Computed values

Q: What does DFT-HSE06 give for a (110) slab of Ta2WCu (#123) (9.2 Å thin film) (remark: doubtful: it includes the strain energy of another functional's geometry)?
A: The surface energy is 2.66 J/m².

Q: What does r²SCAN+rVV10 give for a (100) slab of ReCr2O6 (#136) (6.7 Å thin film)?
A: The net magnetic moment μ is 0.70 μ_B/atom.

Task: estimate the DFT (LDA) result for Y10CdAg (I4/mmm).
Answer: density of states N(E) averaged over approximately EF ± 0.4 eV 1.308 states/eV per atom and mixing energy relative to Y5Ag and Y5Cd in the P4/mmm structure 2.070 meV/atom

Q: What does DFT-r2SCAN give for Pt_{W} in W (1 of 32 replaced)?
A: The a is 3.168 Å, the mean dopant–neighbour distance over the 8 closest atoms is 2.779 Å and the relative change in volume per atom is -0.034 %.